Calculated properties

r²SCAN predicts that an O atom (bonded to 2 In and 1 Zn; to 3 In and 1 Zn without the defect; 3.87 Å from the defect) at interstitial H (charge -1; as a hydroxyl; nearest metals Ga at 2.5 Å, Ga at 2.6 Å, Zn at 2.6 Å, In at 2.7 Å and Ga at 2.8 Å) in amorphous InGaZnO4 quenched at 270 K/ps (remark: such values missed their lab check; a learned potential made the glass; it may ionize in a larger cell; metals trap two of the electrons, and in HSE06 such forms are almost never as stable as charge +1; includes a lasting rearrangement of the glass) has a ¹⁷O quadrupolar coupling constant C_Q of 4.33 MHz and a ηQ of 0.65.